Computed values

tetragonal NiRh2O4 by DFT (r2SCAN) => heat of formation -0.91 eV atom⁻¹
orthorhombic Ti3Sn7O20 (space group Cmmm) by hybrid DFT (HSE06) => heat of formation -2.12 eV atom⁻¹